Calculated properties

Within SevenNet-0 (machine-learned potential), the Ag-Pb compound Ag7Pb (space group Fm-3m) is found to have a wavenumber of the lowest-lying optical phonon at the Brillouin zone centre (negative if imaginary) of 46.43 cm^-1.
Within SevenNet-l3i5 (machine-learned potential), lutetium copper nitride (LuCu6N8) (space group Fm-3m) is found to have a wavenumber of the lowest-lying optical phonon at the Brillouin zone centre (negative if imaginary) of 70.26 cm^-1.
the Cu-Fe-Ni compound Cu4Fe3Ni (space group P-4m2) was studied in SevenNet-l3i5 (machine-learned potential), where its wavenumber of the lowest-lying optical phonon at the Brillouin zone centre (negative if imaginary) equals 122.6 cm^-1.
Within BEEF-vdW, the Ru-Cu-Al compound RuCuAl2 (space group P4/mmm) is found to have a wavenumber of the lowest-lying optical phonon at the Brillouin zone centre (negative if imaginary) of 137.0 cm^-1.
Within MACE-MPA-0 (machine-learned potential), BaAg2PbSSe3 (space group Cm) is found to have a wavenumber of the lowest-lying optical phonon at the Brillouin zone centre (negative if imaginary) of 16.44 cm^-1.
the Ti-Fe-Pd compound Ti3Fe2Pd (space group P4/mmm) was studied in EAM (force field), where its wavenumber of the lowest-lying optical phonon at the Brillouin zone centre (negative if imaginary) equals 109.4 cm^-1.
A freestanding sheet of tungsten(IV) sulfide (WS2) (in-plane strain: -1%, biaxial) was studied in WC, where its wavenumber of the lowest-lying optical phonon at the Brillouin zone centre (negative if imaginary) equals 294.8 cm^-1.
Within DFT-PBEsol, magnesium cadmium fluoride (Mg3CdF8) (space group Cmmm) (+3% biaxial strain parallel to (100), zero out-of-plane strain) is found to have a wavenumber of the lowest-lying optical phonon at the Brillouin zone centre (negative if imaginary) of 92.32 cm^-1, an orientationally averaged electronic relative permittivity εr,∞ of 2.155 and a direction-averaged n(0) of 1.468.
Within DFT-PBEsol, the Mn-Ni-Sn compound MnNiSn (space group P63/mmc) is found to have a wavenumber of the lowest-lying optical phonon at the Brillouin zone centre (negative if imaginary) of 78.84 cm^-1.
Within DFT (r2SCAN), lithium strontium silver phosphide (LiSr2AgP2) (space group P-6m2) is found to have a wavenumber of the lowest-lying optical phonon at the Brillouin zone centre (negative if imaginary) of 94.37 cm^-1.
Sc2S2Te (space group P-3m1) was studied in PET-OMat-S (machine-learned potential), where its wavenumber of the lowest-lying optical phonon at the Brillouin zone centre (negative if imaginary) equals 70.15 cm^-1.
SrAuTeF (space group P4/nmm) was studied in DFT (r2SCAN), where its wavenumber of the lowest-lying optical phonon at the Brillouin zone centre (negative if imaginary) equals -41.48 cm^-1.
the Fe-Au compound Fe3Au8 (space group C2/m) was studied in EAM (force field), where its wavenumber of the lowest-lying optical phonon at the Brillouin zone centre (negative if imaginary) equals 44.91 cm^-1.
Within DFT-PBEsol, strontium gold copper phosphide (Sr2AuCuP2) (space group P-6m2) is found to have a wavenumber of the lowest-lying optical phonon at the Brillouin zone centre (negative if imaginary) of 73.89 cm^-1.
Sc3IrCuNiAl3 (space group P-62m) was studied in PET-OMat-S (machine-learned potential), where its wavenumber of the lowest-lying optical phonon at the Brillouin zone centre (negative if imaginary) equals 79.00 cm^-1.
Within DFT-PBEsol, the Cr-Al compound Cr4Al (space group I4/m) is found to have a wavenumber of the lowest-lying optical phonon at the Brillouin zone centre (negative if imaginary) of 231.1 cm^-1.